First-principles data

Formula  System  Theory  Remark  ¹⁷O NMR quadrupolar coupling parameter C_Q [MHz]
amorphous InGaZnO$_{4}$ (a-InGaZnO$_{4}$)  O atom (bonded to 1 In and 3 Ga; 2.75 Å from the defect) at an O vacancy holding one H (charge -1; as H on metal; the missing O was bonded to 1 In, 1 Ga and 1 Zn; nearest metals In at 1.9 Å, Ga at 2.1 Å, Zn at 2.1 Å, Ga at 2.8 Å and Ga at 3.2 Å)  LAK on r2SCAN geometries  such values missed their lab check; a learned potential made the glass; it may ionize in a larger cell; metals trap two of the electrons, and in HSE06 such forms are almost never as stable as charge +1  2.41